| Compound | Case | Method | Distance from the Hf atom to its nearest neighbour, N (charge +3) [Å] | Displacement of the Hf atom from the lattice site (charge +3) [Å] | Distance from the Hf atom to its nearest neighbour, N (charge -1) [Å] | Displacement of the Hf atom from the lattice site (charge -1) [Å] |
|---|---|---|---|---|---|---|
| anosovite-type tritantalum pentanitride | substitutional hafnium impurity at the tantalum site, 4c site, 6-fold coordinated by nitrogen, average site–N distance 2.08 Å | HSE06 | 2.09 | 0.16 | 2.12 | 0.01 |